Calculated properties

When Ag1 C2 N2 Na1 [C2/c, #15] is calculated with r2SCAN, the Na phonon band center is 172 cm^-1, the Ag phonon band center is 83 cm^-1, the C phonon band center is 636 cm^-1 and the N phonon band center is 523 cm^-1.

We ran r2SCAN on Ba2 Gd2 O13 Si4 [C2/c, #15] and found that its per-axis rms displacement of Ba atoms from equilibrium at 0 K is 0.037 Å, its per-axis rms displacement of Gd atoms from equilibrium at 0 K is 0.031 Å, its per-axis rms displacement of Si atoms from equilibrium at 0 K is 0.041 Å and its per-axis rms displacement of O atoms from equilibrium at 0 K is 0.057 Å.

We ran HSE06+SOC on LiBa2Si3 [Fddd] and found that its intrinsic S_aa(300 K) is -518 μV K⁻¹, its intrinsic S_aa(600 K) is -217 μV K⁻¹, its intrinsic S_aa(900 K) is -148 μV K⁻¹, its intrinsic Seebeck coefficient along the b axis at 300 K is -292 μV K⁻¹, its intrinsic Seebeck coefficient along the b axis at 600 K is -117 μV K⁻¹ and its intrinsic Seebeck coefficient along the b axis at 900 K is -63 μV K⁻¹.

When geikielite (magnesium titanate) is calculated with r2SCAN, the implicit (volume expansion) part of the temperature derivative of the energy gap at 300 K is -0.05 meV/K, the ΔE_g from zero-point lattice expansion is -19 meV and the thermal expansion contribution to the band gap renormalization at 300 K (including zero-point expansion) is -27 meV.